Q: What does HSE give for N on O's site in anatase TiO2 [I41/amd] (charge +2, spin 1/2, about Cs symmetry, nucleus: Ti with 5 O at 1.84 to 1.96 Å and 1 N at 2.08 Å, 2.08 Å from the atom with the most spin) (remark: this charge is never the stable one)?
A: The ⁴⁷Ti hyperfine matrix eigenvalue with the smallest absolute value is 2.21 MHz, the intermediate-magnitude principal value of the ⁴⁷Ti hyperfine tensor is 2.25 MHz, the ⁴⁷Ti principal hyperfine coupling constant (largest in magnitude) is 2.85 MHz and the core-polarization (CP) term of the ⁴⁷Ti contact hyperfine interaction is -0.59 MHz.

Q: What does PBE0-D3(BJ) on r2SCAN+rVV10 geometries give for one Ar atom in vitreous HfSiO4 (remark: not checked against measurements; a learned potential made the glass; in some cells the top is approximate, as no saddle converged)?
A: The median of E_TS − E_gas for permeation over 5 cells (TS: highest point of the easiest path through the glass, gas: free-gas reference state) is 2.11 eV and the migration barrier from the lowest-energy site to the highest saddle point on the most favorable path through the glass, median across 5 simulation cells is 2.02 eV.

Task: estimate the r2SCAN + Boltzmann transport result for ZrAu3 [Pmmn] (cell chosen so that a < b) (remark: this method missed its lab check).
Answer: electron mean free path in the a direction at 295 K, as the ρλ product over the electron-phonon resistivity 5.31 nm, electron mean free path in the b direction at 295 K, as the ρλ product over the electron-phonon resistivity 4.64 nm, electron mean free path in the c direction at 295 K, as the ρλ product over the electron-phonon resistivity 4.70 nm, current-weighted electron MFP along a at 295 K 5.68 nm, λ_e along b (current-weighted, T = 295 K) 5.28 nm and λ_e along c (current-weighted, T = 295 K) 5.16 nm

Task: estimate the transition-state theory on ωB97M-V//r2SCAN+rVV10 result for tricarbonyl(1,3-cyclohexadiene)ruthenium adsorbed on a full inhibitor layer of butylphosphonic acid (bound by BuPO3H2 + OH* → PC4H10O3* + H2O; 3.4 per nm²), less one molecule per cell, on amorphous SiO2 with 4.1 OH/nm² (supercell area 1.45 nm², p_gas = 10 Pa) (remark: not checked against measurements; one patch of a glass that a learned potential made; the slab has a lower form; with estimated vibrations).
Answer: log10 θ_mol,eq (fractional, non-reactive) at 250 °C -5.9

Task: estimate the r²SCAN result for CsCl-type IrAl(110) with one Ir adatom per surface cell (surface cell area 101 Å²).
Answer: mean Al–Ir bond distance across the interface between added atoms and substrate 2.32 Å and mean adsorbate–surface bond length d(Ir–Ir) 2.66 Å

Q: What does HSE give for an Os substitutional on Al (OsAl) in sapphire (Al2O3) (M_tot = 1 μ_B at q = 0, M_tot = 0 μ_B at q = -1) (remark: such barriers missed their lab check, and real ones can be far lower)?
A: The classical e⁻ capture barrier (CCD curve crossing, q_initial = 0) is 1.10 eV and the Marcus barrier for conduction-band electron capture by the 0 charge state is 0.95 eV.

Task: estimate the RPBE ΔSCF on r2SCAN+rVV10 geometries result for an O atom (bonded to N) of intact adsorbed NO on bare Cu(111) slab (surface concentration Γ = 1.14 nm⁻²).
Answer: binding energy of the O 1s photoemission line (zero at the Fermi level, calibrated using one measured line) 530.61 eV

Task: estimate the r2SCAN molecular dynamics result for the recoil ejection of Cl from the surface of H-terminated Si(111) (initially one H per surface Si) with 2.6 H atoms per nm² replaced by Cl (single trajectory, topmost Cl bonded to 1 surface Si atom and given 4.929 eV of kinetic energy along the outward normal, 1.15 nm² supercell, T = 0 K).
Answer: ΔE_pot(t = 10.27 fs) 0.94 eV, ΔE_pot(t = 22.81 fs) 2.14 eV, ΔE_pot(t = 38.21 fs) 3.12 eV, ΔE_pot(t = 55.81 fs) 3.78 eV and ΔE_pot(t = 80.01 fs) 4.12 eV

Q: What does HSE06 on r2SCAN geometries (VASP) give for substitutional Sb on the Si site at the (4,1) stacking fault on the (0001) plane in SiC [P63mc] (4H polytype, Zhdanov symbol read towards the Si-terminated face, charge state q = +1) (remark: not checked against measurements; uncertain by about 0.005 eV from the potential step across the fault)?
A: The segregation energy (on the site nearest the fault plane, negative if bound, from the bulk's hexagonal site, from the side of the polar fault on which the guest's energy is lower) is 0.123 eV and the segregation energy (on the lowest site near the fault, negative if bound, from the bulk's hexagonal site, from the side of the polar fault on which the guest's energy is lower) is 0.020 eV.

Task: estimate the rev-vdW-DF2//r2SCAN+rVV10 result for the reaction [Cl]* + Hf(NMe2)4 → NMe2* + [Cl]Hf(NMe2)3 (Hf(NMe2)4 = tetrakis(dimethylamido)hafnium) at a full inhibitor layer of trichloro(propyl)silane (bound by Si(nPr)Cl3 → SiC3H7* + 3 Cl*; 1.3 per nm²) on bare W(110) (1.48 nm² cell) (remark: not checked against measurements; from a constrained structure, not a true saddle).
Answer: ΔE_TS (vs. separated reactants) -0.60 eV and transition-state energy relative to the adsorbed state 0.57 eV

Q: What does rev-vdW-DF2 with HSE06 band edges give for In on Ga's site in GaAl7N8 [Cm] (an ordered alloy, with the pure elements as reservoirs) (remark: not checked against measurements)?
A: The defect formation energy with E_F halfway between the VBM and CBM is 1.88 eV and the favoured charge state with the Fermi energy at the middle of the band gap is 0.00 e.

Q: What does r2SCAN+rVV10 on rescaled rev-vdW-DF2 geometries give for near-surface outward diffusion of atomic N in the Si-terminated IrSi(011) slab (axes b < a < c, 1.3 N atoms/nm², from its most stable site 2.15 to 4.3 Å deep to that up to 2.15 Å deep) (remark: not checked against measurements; a whole plane shifted sideways, so it may depend on the slab's size)?
A: The ZPE-uncorrected overall barrier is 1.49 eV.

Q: What does r²SCAN give for a Co substitutional on Zr (CoZr) in baddeleyite (ZrO2) (M_tot = 5 μ_B at q = 0, M_tot = 4 μ_B at q = -1) (remark: the spin is unsure; such values missed their lab check)?
A: The emission bandwidth at 0 K for electron capture by a center of charge 0 is 0.47 eV.

Q: What does r2SCAN ΔSCF on r2SCAN+rVV10 geometries give for a surface Ru atom (bonded to H, 6 Al and 4 Ru; 0.1 Å above the adsorbate-free surface's top heavy atom; one of 2 alike) beside reacted SiH3(NiPr2) (split into C6H15NSi (on Al and Ru) and 2 × H (on Ru)) on bare (110) face of RuAl (surface concentration Γ = 1.00 nm⁻²) (remark: its lab check passed, but had no case like this; other products may be lower)?
A: The Ru 3d5/2 relative binding energy (substrate line set to zero) is -0.01 eV, the Ru 3d5/2 initial-state shift vs. the substrate line is 0.07 eV and the core-hole screening contribution to the Ru 3d5/2 BE shift relative to the substrate signal is -0.08 eV.

Q: What does r2SCAN+rVV10 give for the 180° domain wall on (11-20) in wurtzite MgSe (the armchair inversion boundary)?
A: The average bond length of Mg in the domain interior is 2.567 Å, the average magnesium bond length at the domain wall is 2.566 Å and the mean bond length of Mg at the moving wall's transition state is 2.558 Å.

Q: What does r2SCAN with spin–orbit coupling + Boltzmann transport with a constant mean free path give for CuAl2-type Zr2Ni (DFT-r2SCAN optimised crystal structure) (remark: the same calculation in r2SCAN missed its lab check; the mean Hall coefficient's sign depends on the scattering that is assumed)?
A: The ordinary R_H (B ∥ a, B → 0, 295 K) is 1.05 ×10⁻¹⁰ m³/C, the normal Hall coefficient at 295 K in a weak magnetic field parallel to c (negative for n-type conduction) is -1.37 ×10⁻¹⁰ m³/C and the direction-averaged initial slope dρ_H/dB of the ordinary Hall resistivity at 295 K (negative if electron-like) is 0.241 ×10⁻¹⁰ m³/C.

Q: What does harmonic transition-state theory on rev-vdW-DF2 give for the reaction MoCp2(NH)* → MoCp(NH)* + (Cp)* on Mo/N-terminated β-Mo2N(001) (remark: this method missed its lab check on barriers; the program warned about an electronic state; the barrier may be far too high, as the path may not begin at the reactant's lowest pose)?
A: The log10 k_fwd (s⁻¹) at 200 °C is 7.3, the log10 k_fwd (s⁻¹) at 300 °C is 8.5 and the log10 k_fwd (s⁻¹) at 400 °C is 9.4.

Q: What does r2SCAN+rVV10//rev-vdW-DF2 give for HMe-amd adsorbed on Ni-terminated δ-Ni2Si(100) (axes b < a < c) (HMe-amd: N,N'-dimethylacetamidine) (remark: the same calculation in rev-vdW-DF2 missed its lab check on binding energies)?
A: The free energy of adsorption with harmonic vibrational contributions at 200 °C and 10 Pa is -0.76 eV, the free energy of adsorption with harmonic vibrational contributions at 300 °C and 10 Pa is -0.47 eV and the free energy of adsorption with harmonic vibrational contributions at 400 °C and 10 Pa is -0.18 eV.

Q: What does RPBE on rescaled PBEsol geometries give for Pt [Fm-3m] (remark: not checked against measurements)?
A: The bulk ballistic conductance per unit area along [001] at room temperature is 2.06 ×10¹⁵ S/m².

Q: What does ωB97X-D3(BJ) give for gaseous GeH2(py)⁺ (doublet, cation of: dihydrido(pyridine)germanium)?
A: The zero-point energy is 2.917 eV.

Q: What does r2SCAN + T-matrix and Boltzmann transport give for a Cu substitutional on Ga (CuGa) in GaP (1×10²⁰ cm⁻³ of defects in the -2 charge state, neglecting phonon-carrier scattering) (remark: this method missed its lab check on dopants that give free carriers; the change in the bonds probably reaches beyond the atoms calculated)?
A: The average inverse relaxation time for phonon-defect scattering at 0.5 THz (mass term only) is 7.2e-05 ns⁻¹, the average inverse relaxation time for phonon-defect scattering at 1 THz (mass term only) is 0.0013 ns⁻¹, the average inverse relaxation time for phonon-defect scattering at 1.5 THz (mass term only) is 0.0081 ns⁻¹, the average inverse relaxation time for phonon-defect scattering at 2 THz (mass term only) is 0.038 ns⁻¹ and the average inverse relaxation time for phonon-defect scattering at 3 THz (mass term only) is 0.63 ns⁻¹.

Q: What does PBEsol ΔSCF on r2SCAN+rVV10 geometries give for an S atom (bonded to 2 C, and to Ru of the surface) of intact adsorbed thiophene on bare Ru(0001) slab (surface concentration Γ = 0.99 nm⁻²) (remark: not checked against measurements; at best metastable, as a reacted form is lower)?
A: The core-level S 2p3/2 binding-energy shift (relative to S bonded to 2 C in gaseous thiophene, after adding the adsorbate-free surface's work function) is -1.28 eV.

Q: What does HSE06 ΔSCF on r2SCAN geometries give for a Zn atom (with a share of the trapped electrons; neighbours O at 1.91, 2.00 and 2.12 Å; nearest metal In at 2.63 Å; 4.03 Å from the defect) at interstitial H (charge -1; as a hydroxyl; nearest metals Zn at 2.4 Å, In at 2.7 Å, Ga at 3.0 Å, Zn at 3.4 Å and Zn at 4.0 Å) in low-density a-InGaZnO4 model with ρ = 4.75 g·cm⁻³ (remark: not checked against measurements; a learned potential made the glass; metals trap two of the electrons, and in HSE06 such forms are almost never as stable as charge +1; includes a lasting rearrangement of the glass; without the cell's charged background, about 0.2 eV higher per unit of positive charge)?
A: The Zn 2p binding energy relative to the average for zinc in the defect-free film is -0.14 eV.

Task: estimate the B2GP-PLYP-D3(BJ)//ωB97X-D3(BJ) result for the gas-phase dissociative electron attachment e⁻ + SiH2Et2 → SiHEt2 + H⁻ (remark: not checked against measurements).
Answer: 0 K thermochemical limit for the reaction 3.37 eV